Q: What does dielectric-dependent range-separated hybrid r²SCAN give for an adatom of N on free-standing monolayer GaSe (remark: the same atoms are lower as another defect; such values missed their lab check)?
A: The E(0/+) - E<sub>VBM</sub> is 0.51 eV, the E<sub>CBM</sub> - E(0/+) is 3.22 eV, the (+1/0) charge transition level relative to the vacuum level is -6.28 eV, the E(−/0) - E<sub>VBM</sub> is 2.41 eV, the E<sub>CBM</sub> - E(−/0) is 1.32 eV and the (0/-1) charge transition level relative to the vacuum level is -4.38 eV.

Task: estimate the r²SCAN result for an additional germanium atom in an amorphous SiOCN matrix containing 11% hydrogen (mean over the most stable site of each cell) (remark: not checked against measurements; the glass is a bond-switching model).
Answer: E(0/2+) - E<sub>VBM</sub> 1.17 eV

Task: estimate the DD-RSH-CAM + a hydrogenic model with r²SCAN's band mass result for a Na<sub>i</sub> center in Al<sub>4</sub>Sb<sub>3</sub>As (space group P-43m, no. 215) (ordered phase of the alloy) (remark: a lower state may be missing; spin-orbit coupling matters here, and is left out; this method missed its lab check).
Answer: E(0/+) - E<sub>VBM</sub> 1.45 eV and E<sub>CBM</sub> - E(0/+) 0.02 eV

Task: estimate the HSE06 result for the C<sub>O</sub>–Ca<sub>Hf</sub> complex in baddeleyite-type hafnium(IV) oxide (minimum-energy configuration at every charge state) (remark: not checked against measurements).
Answer: E(−/0) - E<sub>VBM</sub> 3.46 eV, linear pressure coefficient of ε(0/-1) − E<sub>VBM</sub> 4 meV/GPa and linear pressure coefficient of E<sub>CBM</sub> − ε(0/-1) -4 meV/GPa

Q: What does HSE06 give for Cd on Ge's site in α-quartz GeO2 (space group P3121) (remark: the host's gap may be too narrow)?
A: The E(2−/−) - E<sub>VBM</sub> is 3.10 eV and the E<sub>CBM</sub> - E(2−/−) is 2.48 eV.

Q: What does DD-RSH-CAM give for a Cr<sub>i</sub> center in lead zirconate titanate 50/50 (space group R3m, no. 160) (remark: a lower state may be missing; less sure for a partly filled d or f shell; a less sure level; this method missed its lab check)?
A: The E(0/+) - E<sub>VBM</sub> is 3.43 eV and the E<sub>CBM</sub> - E(0/+) is 0.99 eV.

Task: estimate the r²SCAN with HSE06 band edges result for interstitial Au in cubic La2O3 (space group Ia-3) (remark: a lower state may be missing; spin-orbit coupling matters here, and is left out; less sure for a partly filled d or f shell; r2SCAN misplaces the host's 4f levels; the carriers may be the host's own; the host's gap may be too narrow).
Answer: E(+/3+) - E<sub>VBM</sub> 1.15 eV and E<sub>CBM</sub> - E(+/3+) 3.77 eV

Q: What does DD-RSH-CAM give for a Sr<sub>Si</sub> center in silicon carbodiimide nitride (space group Aea2, no. 41)?
A: The E(2+/4+) - E<sub>VBM</sub> is 1.22 eV, the E<sub>CBM</sub> - E(2+/4+) is 6.24 eV, the E(0/2+) - E<sub>VBM</sub> is 1.64 eV, the E<sub>CBM</sub> - E(0/2+) is 5.82 eV, the E(−/0) - E<sub>VBM</sub> is 2.14 eV and the E<sub>CBM</sub> - E(−/0) is 5.32 eV.

Q: What does DD-PBE0 on r²SCAN geometries give for a surplus Mo atom in BPSG with three B and two P atoms per 14 Si atoms (mean over the most stable site of each cell) (remark: not checked against measurements; the glass is a bond-switching model)?
A: The E(2+/3+) - E<sub>VBM</sub> is 2.53 eV.

Task: estimate the HSE06 + a hydrogenic model with r²SCAN's band mass result for a La<sub>Zn</sub> center in Zn<sub>4</sub>SeS<sub>3</sub> (space group P-43m, no. 215) (ordered phase of the alloy) (remark: less sure for a partly filled d or f shell; the host's gap may be too narrow; this method missed its lab check).
Answer: E(0/+) - E<sub>VBM</sub> 3.00 eV and E<sub>CBM</sub> - E(0/+) 0.03 eV

Task: estimate the HSE06 result for the adjacent Nb_W–F_S complex in free-standing monolayer 2H-WS<sub>2</sub> (remark: depends on the cell's size; such values missed their lab check).
Answer: E(0/+) - E<sub>VBM</sub> -0.27 eV, E<sub>CBM</sub> - E(0/+) 2.63 eV and (+1/0) charge transition level relative to the vacuum level -6.38 eV

Task: estimate the rev-vdW-DF2 result for OH on S's site in free-standing monolayer GeS (puckered) (remark: such values missed their lab check).
Answer: E(0/+) - E<sub>VBM</sub> 0.71 eV, E<sub>CBM</sub> - E(0/+) 0.95 eV, (+1/0) charge transition level relative to the vacuum level -4.45 eV, E(−/0) - E<sub>VBM</sub> 1.14 eV, E<sub>CBM</sub> - E(−/0) 0.51 eV and (0/-1) charge transition level relative to the vacuum level -4.01 eV